Simulation summary

r²SCAN with HSE06 band edges run on cubic scandia in Ia-3, no. 206, point defect Si_{i} (remark: a lower state may be missing; a charge may not be stable; the host's gap may be too narrow; the carriers probably lie mostly on the host's atoms) finished: ε(+2/+1) − E_v = 4.41 eV, E_c − ε(+2/+1) = 1.28 eV
DFT-HSE06 run on α-quartz SiO2 in P3221, Ge on Si's site next to interstitial O, in its lowest form at each charge (remark: not checked against measurements) finished: ε(-1/-2) − E_v = 4.27 eV, pressure dependence of the (-1/-2) level above E_V, d(E_T − E_V)/dP = 136 meV/GPa, ∂(E_CBM − ε(-1/-2))/∂P = -31 meV/GPa
r²SCAN with HSE06 band edges + a polaron self-interaction correction run on cubic MgSe4Zn3 in P-43m, no. 215, point defect P_{Se}, ordered alloy (remark: may be too deep; the host's gap may be too narrow; this method missed its lab check) finished: ε(0/-1) − E_v = 0.93 eV, E_c − ε(0/-1) = 1.71 eV
r²SCAN with HSE06 band edges + a polaron self-interaction correction run on HfZrO4 in P-1, Cd on Hf's site, an ordered alloy (remark: a charge may not be stable; the host's gap may be too narrow; the carriers probably lie mostly on the host's atoms) finished: ε(0/-1) − E_v = 1.11 eV, E_c − ε(0/-1) = 4.27 eV, ε(-1/-2) − E_v = 1.22 eV, E_c − ε(-1/-2) = 4.15 eV
r²SCAN+rVV10 on r²SCAN geometries run on Ag interstitial in hydrogenated amorphous silicon carbonitride (a-SiCN:H, 21 at.% H), averaged over cells with only the lowest-energy site of each counted (remark: not checked against measurements; the glass is a bond-switching model; charge or spin leaves the guest in some cells; the guest binds to a flaw of the glass in some cells) finished: ε(+1/0) − E_v = 1.34 eV
r²SCAN with HSE06 band edges run on ferroelectric LiTaO3 in R3c, interstitial Ag (remark: a lower state may be missing; less sure for a partly filled d or f shell; an unsure finite-size correction; a charge may not be stable; the host's gap is unsure; the guest may have taken a host atom's site) finished: ε(+4/+3) − E_v = 1.14 eV, E_c − ε(+4/+3) = 4.30 eV
r²SCAN+rVV10 with spin–orbit coupling run on MoSi2N4 (monolayer, freestanding) with C in place of one inner N atom (remark: a shallow level, mostly set by the cell's size; depends on the cell's size; such values missed their lab check) finished: ε(0/-1) − E_v = 0.43 eV, E_c − ε(0/-1) = 1.48 eV, vacuum-referenced (0/-1) charge transition level = -5.05 eV
r²SCAN+rVV10 with spin–orbit coupling run on V_N–Cd_B pair in isolated 1L h-BN (remark: such values missed their lab check) finished: ε(+1/0) − E_v = -0.51 eV, vacuum-referenced (+1/0) charge transition level = -6.55 eV, ε(0/-1) − E_v = 4.27 eV, vacuum-referenced (0/-1) charge transition level = -1.77 eV
r²SCAN+rVV10 on r²SCAN geometries run on extra tungsten atom in a bond-switched, ordinary-density glassy SiO2 model, averaged over cells with only the lowest-energy site of each counted (remark: not checked against measurements; the glass is a bond-switching model) finished: ε(+3/+2) − E_v = 0.57 eV, ε(+2/+1) − E_v = 2.10 eV, ε(+1/0) − E_v = 3.14 eV
DFT-HSE06 run on stibnite (antimony sulfide), point defect Ta_{Sb}, Wyckoff 4c, CN = 5 (S), d_avg = 2.70 Å (remark: a lower state may be missing; spin-orbit coupling matters here, and is left out; less sure for a partly filled d or f shell; a charge may not be stable) finished: ε(-1/-2) − E_v = 1.65 eV, E_c − ε(-1/-2) = 0.19 eV
DD-r²SCAN run on monoclinic InGaZnO4 (IGZO) in P2/m, no. 10, Hf_{In}–O_{i} pair, ordered cation arrangement, at the In site with 6 O nearest neighbours, mean distance 2.19 Å, net magnetization 1 μB in charge state +2 and 0 μB in charge state +1 finished: ε(+2/+1) − E_v = 1.06 eV, E_c − ε(+2/+1) = 3.02 eV
DFT-r2SCAN run on diamond-cubic Ge in Fd-3m, C on Ge's site next to N on Ge's site, net spin 1 μB at charge -2 and 0 μB at charge -3 (remark: it has rearranged away from the named sites; one charge is never the lowest (negative U); depends on the cell's size; one charge would lose its carrier to a band; this method missed its lab check) finished: ε(-2/-3) − E_v = 0.48 eV, E_c − ε(-2/-3) = -0.03 eV
DD-r²SCAN run on hexagonal lanthana, Hf_{La}–V_{O} pair, minimum-energy configuration at every charge state (remark: its two charges lie on unlike sites or axes; not checked against measurements) finished: ε(+2/+1) − E_v = 4.80 eV, pressure dependence of the (+2/+1) level above E_V, d(E_T − E_V)/dP = 31 meV/GPa, ∂(E_CBM − ε(+2/+1))/∂P = -27 meV/GPa
HISS run on monoclinic HfO2 in P21/c, Si on Hf's site next to W on Hf's site, net spin 1 μB at charge +3 and 0 μB at charge +2 (remark: the same atoms are lower as another defect; the host itself traps this carrier about as well; this method missed its lab check) finished: ε(+3/+2) − E_v = 0.65 eV, E_c − ε(+3/+2) = 5.93 eV
G0W0 from r²SCAN + r²SCAN+rVV10 relaxation energies run on tetragonal MgSe2Zn in P-4m2, no. 115, point defect Au_{i}, ordered alloy (remark: a lower state may be missing; spin-orbit coupling matters here, and is left out; less sure for a partly filled d or f shell; the host's gap may be too narrow; not converged with the cell's size; not checked against measurements) finished: ε(+1/-1) − E_v = 2.75 eV
r²SCAN+rVV10 on r²SCAN geometries run on interstitial Mo in amorphous Y2Si2O7, averaged over cells with only the lowest-energy site of each counted (remark: not checked against measurements; a learned potential made the glass) finished: ε(+5/+4) − E_v = 0.72 eV, ε(+4/+3) − E_v = 1.44 eV, ε(+3/+2) − E_v = 2.41 eV, ε(+2/+1) − E_v = 2.90 eV, ε(+1/0) − E_v = 3.45 eV
DFT-HSE06 run on cubic STO in Pm-3m, no. 221, point defect Y_{Ti} (remark: the host's gap is unsure; not checked against measurements) finished: ε(+1/-1) − E_v = 0.61 eV, E_c − ε(+1/-1) = 2.72 eV
DFT-r2SCAN run on bixbyite indium(III) oxide, point defect Co_{In}, on In bonded to 6 O at 2.18 Å on average, magnetization 4 μB per cell at charge 0 and 3 μB per cell at charge -1 (remark: the spin is unsure; a lower electronic state was found; one charge would lose its carrier to a band; this method missed its lab check) finished: ε(0/-1) − E_v = 1.72 eV, E_c − ε(0/-1) = -0.05 eV
G0W0 from r²SCAN + r²SCAN relaxation energies run on monoclinic B4C (boron carbide) in Cm, no. 8, point defect Ag_{i} (remark: a lower state may be missing; less sure for a partly filled d or f shell; the host's gap may be too narrow; not converged with the cell's size; not checked against measurements) finished: ε(+1/-1) − E_v = 2.74 eV
DFT-r2SCAN run on monoclinic gallium(III) oxide, Ca_{Ga}–V_{Ga} pair, Ga sites: CN = 4 to O, d_avg = 1.84 Å, and CN = 6 to O, d_avg = 2.00 Å, M = 1 μB (q = +1), 2 μB (q = 0) (remark: the same atoms are lower as another defect; the spin is unsure; may be a broken-symmetry spin state; this method missed its lab check) finished: ε(+1/0) − E_v = 0.32 eV, E_c − ε(+1/0) = 2.70 eV
DD-RSH-CAM run on α-TeO2 in P41212, Mn on Te's site (remark: less sure for a partly filled d or f shell; the host's gap may be too wide; this method missed its lab check) finished: ε(-1/-2) − E_v = 1.88 eV, E_c − ε(-1/-2) = 3.09 eV
r²SCAN with HSE06 band edges run on monoclinic Al7GaN8 in Cm, no. 8, point defect Ir_{Al}, ordered-alloy cell, site 4b, N coordination number 4, mean interatomic distance to these N atoms 1.89 Å (remark: spin-orbit coupling matters here, and is left out; less sure for a partly filled d or f shell; a charge may not be stable; an unsure finite-size correction; the host's gap may be too narrow) finished: ε(-2/-3) − E_v = 4.97 eV, E_c − ε(-2/-3) = 0.26 eV
DFT-r2SCAN run on nitrogen incorporated in place of oxygen in an amorphous In-Ga-O network (In-to-Ga ratio of 1 to 5), site-averaged value (remark: a learned potential made the glass; not checked against measurements, and a related check on crystals missed) finished: ε(+1/-1) − E_v = 1.03 eV
DD-RSH-CAM run on tellurobismuthite (bismuth(III) telluride), point defect Au_{i} (remark: a charge may not be stable; a lower state may be missing; spin-orbit coupling matters here, and is left out; less sure for a partly filled d or f shell; this method missed its lab check) finished: ε(+1/-1) − E_v = 0.67 eV, E_c − ε(+1/-1) = 0.03 eV
G0W0 from r²SCAN + r²SCAN+rVV10 relaxation energies run on cubic ordered In0.75Al0.25As in No. 215, Bi substituting for Al, chemically ordered alloy (remark: spin-orbit coupling matters here, and is left out; not converged with the cell's size; not checked against measurements) finished: ε(+1/0) − E_v = 0.68 eV
DD-RSH-CAM run on cubic Al3As4In in P-43m, no. 215, point defect Ba_{In}, ordered alloy (remark: this method missed its lab check) finished: ε(+1/0) − E_v = 0.50 eV, E_c − ε(+1/0) = 1.76 eV, ε(0/-1) − E_v = 0.97 eV, E_c − ε(0/-1) = 1.28 eV
DD-RSH-CAM run on cubic S3SeZn4 in P-43m, no. 215, point defect Mg_{i}, ordered alloy (remark: a lower state may be missing; the guest may have taken a host atom's site; this method missed its lab check) finished: ε(+2/0) − E_v = 3.10 eV, E_c − ε(+2/0) = 0.61 eV
DFT-HSE06 run on beta-Si3N4 in P63/m, Tc on Si's site, net spin 1 μB at charge 0 and 0 μB at charge -1 finished: ε(0/-1) − E_v = 3.10 eV, E_c − ε(0/-1) = 2.67 eV
DFT-r2SCAN run on 4H-SiC in P63mc, Si on C's site next to interstitial O, on the hexagonal site of C, net spin 0 μB at charge +2 and 1 μB at charge +1, in a metastable form at charge +1 (remark: one charge is never the lowest (negative U); this method missed its lab check) finished: ε(+2/+1) − E_v = 1.23 eV, E_c − ε(+2/+1) = 1.37 eV
DD-RSH-CAM run on cubic MgSe8Zn7 in F-43m, no. 216, point defect Ti_{i}, ordered alloy (remark: a lower state may be missing; less sure for a partly filled d or f shell; this method missed its lab check) finished: ε(+2/+1) − E_v = 2.22 eV, E_c − ε(+2/+1) = 0.98 eV
DFT-r2SCAN run on monoclinic ZrO2 in P21/c, N on O's site next to Nb on Zr's site, in its lowest form at each charge (remark: its two charges lie on unlike sites or axes; not checked against measurements) finished: ε(0/-1) − E_v = 3.65 eV, pressure dependence of the (0/-1) level above E_V, d(E_T − E_V)/dP = 25 meV/GPa, ∂(E_CBM − ε(0/-1))/∂P = -24 meV/GPa
DFT-HSE06 run on monoclinic Al3N4Y in Cm, no. 8, point defect Ce_{Al}, alloy with ordered site occupancy, 2a crystallographic site with 4 adjacent nitrogen atoms, 1.96 Å away on average (remark: less sure for a partly filled d or f shell; a charge may not be stable; the host's gap may be too narrow; not checked against measurements) finished: ε(0/-3) − E_v = 3.71 eV, E_c − ε(0/-3) = 0.02 eV